| Formula | System | Theory | Remark | Result |
|---|---|---|---|---|
| bilayer of SnSSe (Se-Sn-S from the bottom) on SnS2 in AbC BaC stacking | sites lettered from the bottom, anions in capitals, strained to a common lattice | HSE06-D3(BJ) on r²SCAN+rVV10 geometries | not checked against measurements; sensitive to the layer spacing, which this method didn't relax | energy relative to AbC AcB stacking 2.53 meV per unit cell |
| antiparallel 2L CdI2 at the AbC AcB → AbC BaC sliding midpoint | sites lettered from the bottom, anions in capitals | rev-vdW-DF2 | not checked against measurements; sensitive to the choice of valence shells | energy relative to AbC AcB stacking 17.44 meV per unit cell; interlayer spacing between the facing atomic planes 3.553 Å |